LDA gives Sr2TiMoS6 (I4/m) (remark: doubtful: it includes the strain energy of another functional's geometry) a formation energy of -1.48 eV/atom. MACE-MPA-0 (machine-learned potential) gives Hg$_3$S$_2$Te (I4/mmm, No. 139) a formation energy of 0.03 eV/atom. BLYP gives Fe$_5$W$_3$ (Im$\bar{3}$m, No. 229) (remark: doubtful: it includes the strain energy of another functional's geometry) a formation energy of 0.18 eV/atom. PBE+rVV10L gives GeO$_8$Si$_3$ (C2/m, No. 12) a formation energy of -2.46 eV/atom. PBE+U gives CsMnO$_8$Sn$_3$ (Pc, No. 7) a formation energy of -2.06 eV/atom. LDA gives CN$_2$Ta$_6$ (P312, No. 149) a formation energy of -1.03 eV/atom. LDA gives Ge$_4$PbSe$_3$Te$_2$ (R3m, No. 160) (remark: doubtful: it includes the strain energy of another functional's geometry) a formation energy of -0.21 eV/atom. PBEsol predicts that WHf3Si4 (Pmm2) (remark: doubtful: it includes the strain energy of another functional's geometry) has a formation energy of -0.36 eV/atom.